compound  space group  case  functional  result  lab value
HfNa5P3  P2_1/c, monoclinic  -  HSE  average volume per atom 22.7 Å^3/atom  -
alpha-dirhodium trioxide  -  spin-unpolarized  r2SCAN+U  formation energy from the elements -0.98 eV/atom  Rh2O3 (phase not stated): formation enthalpy -383 kJ/mol (298 K)
ErMn2  P6_3/mmc, hexagonal  -  r²SCAN  spin-spiral stabilization energy relative to the most stable collinear configuration 0.0 meV per magnetic atom; spin-spiral turn angle between the closest neighbors that turn, measured from collinear alignment 0.00 °; turn angle per unit length of the magnetic spiral 0 ° per nm  -
S8Sb2Ti3  R-3m, rhombohedral  -  HSE06+D3  average volume per atom 21.9 Å^3/atom  -
Bi4F3IOTe3  P3m1, trigonal  -  r²SCAN  crystal density 7.57 g/cm^3; energy above the convex hull of competing phases 152 meV atom⁻¹; cohesive energy per atom 2.98 eV/atom  -
Li5NbO4  P1, triclinic  -  r²SCAN  crystal density 3.58 g/cm^3; energy above the convex hull of competing phases 110 meV atom⁻¹; cohesive energy per atom 4.69 eV/atom  -
Cu2Mg3O5  C2/m, monoclinic  -  r2SCAN+U  largest atom-resolved magnetic moment 0.69 μ_B; μ_0M_s 0.00 T; min(E_non-FM) − EFM -3 meV per magnetic atom  -
FeMn3Pd9Ti3  P-3m1, trigonal  -  r²SCAN  crystal density 9.30 g/cm^3; energy above the convex hull of competing phases 142 meV atom⁻¹; cohesive energy per atom 4.51 eV/atom; density of states at the Fermi energy 0.41 per eV per atom  -
Cu2Ge2MoTe5  P2/c, monoclinic  -  r2SCAN+rVV10  average volume per atom 26.4 Å^3/atom  -
GePo2Sb2Se2  R-3m, rhombohedral  start: HSE06  G0W0 from HSE06 with spin-orbit coupling  classification margin from one-shot GW 0.30 eV; E_inv (G0W0, negative for inverted bands) -0.30 eV; persistent inversion energy in the single-shot GW approximation -0.30 eV  -
HfMg2Se4  Cmmm, orthorhombic  -  r2SCAN+rVV10  bulk elastic modulus 51 GPa  -
AgLi4O9Si2Ti  P4mm, tetragonal  -  HSE  magnetic moment per atom 0.00 μB/atom  -
BF6P  P2_12_12_1, orthorhombic  -  r2SCAN+rVV10  formation energy from the elements -2.76 eV/atom  -
Fe4Sb4Ti3V  Pm, monoclinic  -  r²SCAN  average volume per atom 17.2 Å^3/atom  -
AlSe6Zr2  P2_1/m, monoclinic  -  r2SCAN+rVV10  calculated minimum vertical gap between the valence and conduction bands 0.66 eV  -
CO6SnZn2  R-3m, rhombohedral  -  r2SCAN+rVV10  crystal density 4.44 g/cm^3; energy above the convex hull of competing phases 288 meV atom⁻¹; cohesive energy per atom 4.61 eV/atom; density of states at the Fermi energy 0.02 per eV per atom  -
Ni3Fe5AlCr3O15N  Cm  -  r²SCAN  average volume per atom 10.1 Å^3/atom  -
O6Sn2V  Pnnm, orthorhombic  -  r2SCAN+U+rVV10  average volume per atom 11.2 Å^3/atom  -
FMoNaNiO5  P-1, triclinic  spin-unpolarized  r2SCAN+U  average volume per atom 13.1 Å^3/atom  -
zinc-blende MnN  F-43m  j: 0.38, double counting: fixed, bands: pbesol, kelvin: 600  PBEsol+DMFT at 600 K with J = 0.38 eV and a fixed double counting  proportion of states on the magnetic ions at the poorer edge of the DMFT band gap, defined as 0 if the gap is absent or set by a broad band 0.00 %  -
AlLiSe6Zn4  P3, trigonal  -  r2SCAN+rVV10  crystal density 4.71 g/cm^3; energy above the convex hull of competing phases 13 meV atom⁻¹; cohesive energy per atom 3.31 eV/atom  -
AlBa2MnN3  P2_1, monoclinic  -  r²SCAN  average volume per atom 18.5 Å^3/atom  -
Co13Cu5O24  Cm, monoclinic  -  r2SCAN+U  formation energy from the elements -1.13 eV/atom  -
anatase (titanium(IV) oxide)  -  -  the RPA on two polymorphs  RPA correction to the energy relative to the starting structure 0.0 meV atom⁻¹; energy above the starting polymorph (RPA) 0.0 meV atom⁻¹  -
F5IrTi  P4/m, tetragonal  -  r2SCAN+U  average volume per atom 18.0 Å^3/atom  -
C2Nb7  C2/m, monoclinic  -  r²SCAN  formation energy from the elements -0.37 eV/atom  -
Ba2NbO6Ru  I4_1/amd, tetragonal  double counting: following, bands: pbesol, kelvin: 600  PBEsol+DMFT at 600 K, paramagnetic  band gap of the paramagnetic state from DMFT 0.0 eV; mass enhancement m*/m from DFT+DMFT 1.96; Sommerfeld constant per formula unit calculated within DMFT 16.4 mJ/(mol K²); maximum persistent local magnetic moment along one axis in the paramagnetic state (DMFT) 0.59 μ_B; largest unscreened (instantaneous) local moment along one axis within DMFT 1.39 μ_B  -
CoNi7  P-6m2, hexagonal  double counting: fixed, bands: r2scan, kelvin: 600  r2SCAN+DMFT at 600 K with a fixed double counting  proportion of states on the magnetic ions at the poorer edge of the DMFT band gap, defined as 0 if the gap is absent or set by a broad band 0.00 %; mean persistent Co moment (DMFT) 1.10 μ_B  -
GaInO2  I4/mmm, tetragonal  -  r²SCAN  calculated band-gap energy 0.36 eV  -
Mn3N3Ti  P4/nmm, tetragonal  -  r²SCAN  largest atom-resolved magnetic moment 3.43 μ_B; μ_0M_s 0.00 T; modulus of the electron spin polarization P(EF) 0.00 %; min(E_non-FM) − EFM -258 meV per magnetic atom  -
BF6Ni  P-1, triclinic  -  r2SCAN+U  formation energy from the elements -2.40 eV/atom  -
O6TiV2  C2/m, monoclinic  -  r2SCAN+U  formation energy from the elements -2.70 eV/atom  -